Calculated properties

compound, symmetry, case, functional, result
α-lithium aluminium oxide, -, shear strain of +2.25% between the [0001] and [1-100] directions, DFT (PBEsol), nearest-neighbor distance averaged over all atoms 1.951 Å; shortest Li nearest-neighbour distance 2.066 Å; largest Li–ligand distance in the first coordination shell 2.122 Å
WNbCSi, "P3m1, no. 156", -, DFT (PBEsol), bulk modulus B 253 GPa
AgCuAl2, Fm-3m, -, PET-OMat-S (machine-learned potential), ΔEf 0.0 eV per atom
Rh3Pt, P-6m2, -, PET-OMAD-S (machine-learned potential), V/N 14 Å^3/atom